DFT results

r²SCAN+rVV10 gives Hf2Zr2SSe7 (P3m1) (+1.5% biaxial strain in the (0001) plane) an elastic strain energy of 4.859 meV atom⁻¹ and a direction-averaged in-plane stress σip (positive for tension) of 2.093 GPa. DFT-HSE06 predicts that Au4MnS4 (I-42m) has a formation energy from the elements of 0.0 eV per atom.